Compound  System  Functional  Remark  O-Hf separation at the saddle point (bond formed in the reaction) [angstrom]  H-F separation at the saddle point (bond formed in the reaction) [angstrom]  Hydrogen-oxygen distance in the transition-state geometry, for the bond that breaks [angstrom]  Fluorine-hafnium distance in the transition-state geometry, for the bond that breaks [angstrom]  Lower bound on the magnitude of the transition-state imaginary frequency [cm^-1]
amorphous HfO2 with 6.7 F per nm²  ligand transfer F* + Hhfac → hfac* + HF, which hands hfac to a top Hf atom (originally bonded to 5 F and 1 O), 1.19 nm² cell  r²SCAN+rVV10  one patch of a glass that a learned potential made; the surface is metastable, as it has a lower form  2.20  0.99  1.44  2.22  65